Calculated properties

- TlO4Cl [F-43m, #216]: r2SCAN calculated bandgap energy 5.09 eV
- rutile SnO2 [P42/mnm]: GW (G0W0@PBE) calculated bandgap energy 1.74 eV [experimental value: band gap 3.7 eV (rutile, 0 K)]